ordered PbSe0.375Te0.625 (Pmm2), neutral vacancy on the Pb sublattice (VPb) (site 2 of 6), 32 atoms per supercell, pure elements as reference by PBEsol => energy of formation 1.9 eV
Y2ZrN3 (P-3m1) by vdW-DF3-opt2 (remark: doubtful: it includes the strain energy of another functional's geometry) => formation enthalpy -2.0 eV atom⁻¹
NaInSe2 (R-3m), Hg substituting for In, 1 in 7 by r2SCAN => substitutional energy 2.4 eV
CuCo2Hf3 (P4/mmm) by PBEsol => elastic stiffness c33 240.6 GPa, elastic stiffness c44 51.48 GPa, Poisson's ratio νH in the Hill approximation 0.348, polycrystalline longitudinal sound velocity 4.326 km s⁻¹, polycrystalline transverse sound velocity 2.089 km s⁻¹, ΘD (elastic) 280.6 K